With PBEsol, we obtain for an Au substitutional on Rh (Au_Rh) (site 1 of 3) in trigonal Rh2MoZr3 (space group P-3m1) (substitution level 1/12) a density of states within about 0.4 eV of the Fermi level of 0.607 states/eV per atom. Calculations on a Ta substitutional on Hf (Ta_Hf) in a sheet of Zr2HfS6 (substitution level 1/4) with r2SCAN (remark: doubtful) yield a work function of 5.25 eV. Calculations on an isolated sheet of orthorhombic P2S3 (space group Pmn21) (2L) with r2SCAN+D3(BJ) yield a cleavage energy of 0.22 J/m2. Calculations on monoclinic MoGe5N8 (space group Pm) (pair arrangement: intermediate) with HISS (remark: doubtful) yield a calculated widest gap near the Fermi level of 1.089 eV.